* ordered GaTe$_{0.25}$Se$_{0.5}$S$_{0.25}$ (space group P3m1, #156), Te$_{\mathrm{S}}^{0}$ center, 32-atom cell, from the pure elements: PBE+D4 (remark: doubtful: it includes the strain energy of another functional's geometry) E$_{f}$ 0.7 eV
* W3MoSe5Te3 (space group P3m1), neutral Te-on-W antisite (site 2 of 3), 36-atom cell, from the pure elements: optB88-vdW E$_{f}$ 3.4 eV
* LiCuIn2Se4 (space group I-4), neutral Cu-on-Li antisite, 32-atom cell, from the pure elements: DFT (PBEsol) E$_{f}$ 1.7 eV
* WNbSi4 (space group C2/m), neutral W-on-Si antisite (next to 2 Nb, 5 Si and 3 W), 36-atom cell, from the pure elements: DFT (PBE) E$_{f}$ 2.7 eV
* ordered W$_{0.5}$Mo$_{0.5}$Se$_{0.5}$Te$_{1.5}$ (space group P3m1, #156), W$_{\mathrm{Mo}}^{0}$ center, 24-atom cell, from the pure elements: rev-vdW-DF2 E$_{f}$ 0.5 eV
* Cd$_{3}$S$_{2}$Se (space group P3m1, #156), V$_{\mathrm{S}}^{0}$ center (site 1 of 4), 36-atom cell, from the pure elements: PET-OMat-S (machine-learned potential) E$_{f}$ 2.7 eV
* Cd$_{4}$Mg$_{2}$S$_{5}$Te (space group P3m1, #156), V$_{\mathrm{Te}}^{0}$ center, 48-atom cell, from the pure elements: SevenNet-l3i5 (machine-learned potential) E$_{f}$ 2.3 eV
* TaWS$_{4}$ (space group P$\bar{6}$m2, #187), F$_{\mathrm{i}}^{0}$ center, 24-atom cell, from the pure elements: PBE+D3(BJ) E$_{f}$ -0.3 eV
* kesterite CZTSe, V$_{\mathrm{Cu}}^{0}$ center (site 2 of 2), 32-atom cell, from the pure elements: DFT (PBE) E$_{f}$ 0.5 eV
* ordered GaSe$_{0.75}$S$_{0.25}$ (space group Imm2, #44), V$_{\mathrm{Se}}^{0}$ center (site 1 of 3), 32-atom cell, from the pure elements: optB88-vdW (remark: doubtful: it includes the strain energy of another functional's geometry) E$_{f}$ 2.7 eV
* InAl$_{5}$As$_{6}$ (space group P1, #1), Li$_{\mathrm{i}}^{0}$ center, 24-atom cell, from the pure elements: DFT (r2SCAN) E$_{f}$ 0.6 eV
* ordered GeS$_{0.5}$Te$_{0.5}$ (space group Cm, #8), V$_{\mathrm{Te}}^{0}$ center, 36-atom cell, from the pure elements: DFT (r2SCAN) (remark: doubtful: it includes the strain energy of another functional's geometry) E$_{f}$ 2.1 eV
* ordered Sn$_{0.5}$Si$_{0.5}$C (space group P6$_{3}$mc, #186), Cu$_{\mathrm{i}}^{0}$ center, 32-atom cell, from the pure elements: PET-OMat-S+D3(BJ) (machine-learned potential) E$_{f}$ 3.3 eV
* MnS (space group R-3m), neutral C interstitial, 28-atom cell, Mn-rich: rSCAN (remark: doubtful: it includes the strain energy of another functional's geometry) E$_{f}$ 4.2 eV
* ordered W$_{0.5}$Mo$_{0.5}$SeTe (space group P$\bar{6}$m2, #187), Se$_{\mathrm{W}}^{0}$ center, 24-atom cell, from the pure elements: r2SCAN+rVV10 (remark: doubtful: it includes the strain energy of another functional's geometry) E$_{f}$ 3.8 eV
* ordered PbS$_{0.5}$Se$_{0.5}$ (space group R$\bar{3}$m, #166), V$_{\mathrm{Pb}}^{0}$ center, 28-atom cell, from the pure elements: PET-OMat-S (machine-learned potential) E$_{f}$ 1.9 eV
* ordered W$_{0.25}$Mo$_{0.75}$S$_{2}$ (space group Pmm2, #25), Mo$_{\mathrm{i}}^{0}$ center, 24-atom cell, from the pure elements: r2SCAN+rVV10 (remark: doubtful: it includes the strain energy of another functional's geometry) E$_{f}$ 2.5 eV
* graphite (C) (space group P63/mmc), neutral C vacancy (site 1 of 2), under +3% of biaxial strain in the (0001) plane, 48-atom cell, from the pure elements: DFT (PBEsol) (remark: doubtful: it includes the strain energy of another functional's geometry) E$_{f}$ 8.4 eV
* ordered W$_{0.75}$Mo$_{0.25}$S$_{2}$ (space group Imm2, #44), V$_{\mathrm{S}}^{0}$ center (site 4 of 4), 24-atom cell, from the pure elements: PBE+D3(BJ) E$_{f}$ 3.4 eV
* 3C-silver, V$_{\mathrm{Ag}}^{0}$ center, 27-atom cell, from the pure elements: SevenNet-l3i5 (machine-learned potential) E$_{f}$ 0.8 eV [observed: Ag (Fm-3m): vacancy formation energy = 1.1 eV (average of experimental values)]
* ordered Sn$_{0.2}$Ge$_{0.8}$S$_{0.2}$Te$_{0.8}$ (space group Cm, #8), V$_{\mathrm{Ge}}^{0}$ center (site 1 of 4), 30-atom cell, from the pure elements: DFT (r2SCAN) E$_{f}$ 0.5 eV
* chalcopyrite magnesium silicon arsenide, Mg$_{\mathrm{Si}}^{0}$ center, 32-atom cell, from the pure elements: DFT (PBEsol) (remark: doubtful) E$_{f}$ 1.3 eV
* Ga$_{3}$P$_{2}$As (space group Cm, #8), V$_{\mathrm{Ga}}^{0}$ center (site 4 of 6), 36-atom cell, from the pure elements: DFT (PBEsol) (remark: doubtful) E$_{f}$ 3.4 eV
* thorium hexaboride (space group Pm$\bar{3}$m, #221), H$_{\mathrm{i}}^{0}$ center, 28-atom cell, B-rich: AM05 (remark: doubtful: it includes the strain energy of another functional's geometry) E$_{f}$ 1.1 eV
* BaIn4Si3 (space group P4/mmm), neutral In vacancy, 32-atom cell, from the pure elements: DFT-LDA (remark: doubtful: it includes the strain energy of another functional's geometry) E$_{f}$ 0.6 eV
* TiMoS$_{2}$Te$_{2}$ (space group P3m1, #156), Ti$_{\mathrm{Mo}}^{0}$ center, 24-atom cell, from the pure elements: PET-MAD-S 1.6 (machine-learned potential) (remark: doubtful: it includes the strain energy of another functional's geometry) E$_{f}$ -1.4 eV
* TiSiC$_{2}$ (space group P3m1, #156), V$_{\mathrm{C}}^{0}$ center (site 1 of 8), 48-atom cell, from the pure elements: PET-OMat-S (machine-learned potential) E$_{f}$ 0.7 eV
* rutile-type osmium dioxide, V$_{\mathrm{Os}}^{0}$ center, 24-atom cell, O-rich: DFT (r2SCAN) E$_{f}$ -1.1 eV
* Hf$_{2}$Ti$_{5}$N$_{7}$ (space group P$\bar{1}$, #2), V$_{\mathrm{Hf}}^{0}$ center, 28-atom cell, from the pure elements: PET-OMat-S (machine-learned potential) E$_{f}$ 3.2 eV
* In$_{3}$P$_{2}$As (space group P3m1, #156), V$_{\mathrm{In}}^{0}$ center (next to 1 As and 3 P), 24-atom cell, from the pure elements: DFT (r2SCAN) (remark: doubtful: it includes the strain energy of another functional's geometry) E$_{f}$ 4.4 eV
* ordered Ga$_{0.5}$Al$_{1.5}$O$_{3}$ (space group R3, #146), Ga$_{\mathrm{Al}}^{0}$ center (site 2 of 3), 40-atom cell, from the pure elements: DFT (PBE) E$_{f}$ 3.1 eV
* ordered SnS$_{1.5}$Se$_{0.5}$ (space group P3m1, #156), S$_{\mathrm{Sn}}^{0}$ center (site 2 of 4), 36-atom cell, from the pure elements: PET-MAD-S 1.6+D3(BJ) (machine-learned potential) E$_{f}$ 2.7 eV